DFT results

Q: What does AM05 give for a neutral vacant magnesium site (Vac_Mg) in MgYPd2 in P4/mmm, no. 123 (32-atom supercell, elemental reference states) (remark: doubtful: it includes the strain energy of another functional's geometry)?
A: The defect formation enthalpy ΔH_f is 2.22 eV.

Q: What does HSE06 give for In6GaP3As4 in R3m?
A: The formation enthalpy is -0.35 eV atom⁻¹.

Task: estimate the r²SCAN-L result for a (110)-oriented surface of ScSeS in P-1, no. 2 (t_film = 11.5 Å).
Answer: calculated direct band gap 1.538 eV

Task: estimate the PET-OMat-S (machine-learned potential) result for Cr2AlC in R-3m, no. 166.
Answer: atomic volume 11.2 Å³ per atom

Q: What does HSE12s give for a (10-11)-oriented surface of ilmenite-type NaMnCl3 (t_film = 16.2 Å)?
A: The calculated bandgap energy is 5.23 eV.

Task: estimate the PBEsol result for a neutral vacant oxygen site (Vac_O) (site 8 of 12) in CdGa5Al5O16 in Cm, no. 8 (27-atom supercell, elemental reference states).
Answer: defect formation enthalpy ΔH_f 5.11 eV

Task: estimate the LDA result for VMnRuCo in F-43m, no. 216.
Answer: net spin moment 1.18 μB per atom

Q: What does HSE06 give for chlorine incorporated on the fluorine sublattice (Cl_F) (next to 6 F and 3 La) in LaF3 in P-3c1, no. 165 (1 in every 54 substituted)?
A: The lattice parameter a is 7.256 Å, the unit-cell parameter c is 7.334 Å, the doped-site bond distance d_avg, averaged over the 9 nearest neighbours is 2.894 Å and the per-atom volume change ΔV/V_0 is 1.290 %.

Task: estimate the MVS result for a (110)-oriented surface of VPdAu in I4mm, no. 107 (t_film = 7.8 Å) (remark: doubtful).
Answer: workfunction 4.34 eV

Task: estimate the r²SCAN+SOC result for YAuSi in P-6m2, no. 187.
Answer: formation enthalpy -0.96 eV atom⁻¹

Task: estimate the vdW-DF2 result for nitrogen incorporated on the selenium sublattice (N_Se) (site 3 of 4) in 6R-TaSe2 in R3m, no. 160 (1 in every 16 substituted).
Answer: density of states N(E) averaged over approximately E_F ± 0.4 eV 0.554 states/eV per atom

Q: What does rev-vdW-DF2 give for chlorine incorporated on the oxygen sublattice (Cl_O) (5-fold site) in NaLiCO3 in P-62m, no. 189 (1 in every 18 substituted)?
A: The net spin magnetic moment per cell is 1 μ_B and the max. atomic spin moment m_s is 0.269 μ_B.